Q: What does r2SCAN+D3(BJ) give for In2TeSe (R3m, no. 160)?
A: The lattice constant a is 4.174 Å and the lattice parameter c is 25.96 Å.

Task: estimate the PBE+D3(BJ) result for selenium-site iodine (site 1 of 4) in Mo3NbS4Se4 (P3m1, no. 156) (substitution level 1/12).
Answer: lattice constant a 3.257 Å, lattice parameter c 24.58 Å, mean distance between the dopant and its 3 nearest neighbours 2.749 Å and ΔV_atom/V_atom 0.410 %

Q: What does PBE give for N substituting for C in rock-salt TaC (Fm-3m) (1 in 16)?
A: The lattice constant a is 4.476 Å, the mean distance between the dopant and its 6 nearest neighbours is 2.305 Å and the ΔV_atom/V_atom is -0.135 %.

Task: estimate the PBE+D3(BJ) result for W2S3Se (P3m1, no. 156).
Answer: lattice constant a 3.183 Å and lattice parameter c 12.29 Å

Task: estimate the PBE result for palladium-site gold in δ-Pd2Al3 (P-3m1, no. 164) (substitution level 1/12).
Answer: lattice constant a 4.247 Å, lattice parameter c 5.238 Å, mean distance between the dopant and its 11 nearest neighbours 2.767 Å and ΔV_atom/V_atom 0.711 %

Task: estimate the PBEsol result for SiGe (P-1, no. 2).
Answer: lattice constant a 3.925 Å, cell parameter along the b axis 6.806 Å and lattice parameter c 6.806 Å

Task: estimate the PBE result for Sn2Ge5Si (P3m1, no. 156).
Answer: lattice constant a 4.208 Å and lattice parameter c 13.78 Å

Q: What does r²SCAN give for indium-site zinc in InAlSb2 (P3m1, no. 156) (x_Zn = 25%)?
A: The lattice constant a is 4.415 Å, the lattice parameter c is 7.400 Å, the mean distance between the dopant and its 4 nearest neighbours is 2.641 Å and the ΔV_atom/V_atom is -3.250 %.

Q: What does PBEsol give for Zn2SnGeO6 (R3, no. 146)?
A: The lattice constant a is 5.161 Å and the lattice parameter c is 13.58 Å.

Q: What does PBE give for germanium-site phosphorus in SnGe (P6_3mc, no. 186) (substitution level 1/24)?
A: The lattice constant a is 4.393 Å, the lattice parameter c is 7.175 Å, the mean distance between the dopant and its 4 nearest neighbours is 2.666 Å and the ΔV_atom/V_atom is -0.019 %.

Q: What does r²SCAN give for N substituting for O (next to 1 Ga and 2 Ge) in Ga2Al2GeO8 (C2/m) (1 in 16)?
A: The lattice constant a is 11.96 Å, the cell parameter along the b axis is 2.948 Å, the lattice parameter c is 9.344 Å, the mean distance between the dopant and its 3 nearest neighbours is 1.924 Å and the ΔV_atom/V_atom is 0.931 %.

Q: What does PBEsol give for As substituting for Te (site 1 of 7) in Be3Cd2Zn2Te7 (R3m) (14.3% As)?
A: The lattice constant a is 4.146 Å, the lattice parameter c is 73.42 Å, the mean distance between the dopant and its 4 nearest neighbours is 2.427 Å and the ΔV_atom/V_atom is -3.828 %.

Q: What does r²SCAN give for arsenic-site tin in cubic boron monoarsenide (F-43m, no. 216) (substitution level 1/27)?
A: The lattice constant a is 4.804 Å, the mean distance between the dopant and its 4 nearest neighbours is 2.209 Å and the ΔV_atom/V_atom is 1.097 %.

Task: estimate the PBEsol result for aluminum-site cadmium in Ga3AlO6 (R3, no. 146) (substitution level 1/4).
Answer: lattice constant a 5.003 Å, lattice parameter c 13.48 Å, mean distance between the dopant and its 6 nearest neighbours 2.187 Å and ΔV_atom/V_atom 3.339 %

Q: What does PBE give for zinc-site copper in zinc silicon nitride (ZnSiN2) (R3m, no. 160) (substitution level 1/7)?
A: The lattice constant a is 3.071 Å, the lattice parameter c is 15.74 Å, the mean distance between the dopant and its 4 nearest neighbours is 1.998 Å and the ΔV_atom/V_atom is -0.623 %.

Q: What does PBE give for niobium-site tantalum in NbWCN (P3m1, no. 156) (x_Ta = 25%)?
A: The lattice constant a is 2.962 Å, the lattice parameter c is 5.581 Å, the mean distance between the dopant and its 6 nearest neighbours is 2.238 Å and the ΔV_atom/V_atom is 0.064 %.